First-principles data

GaAlAs2 [Pmn21], (100) surface, 6.0 Å film | PBEsol | surface energy γ: 0.80 J/m^2
face-centered cubic Zr (001) surface, 6.8 Å film | LDA | DOS near EF (about ±0.2 eV): 1.958 states/eV per atom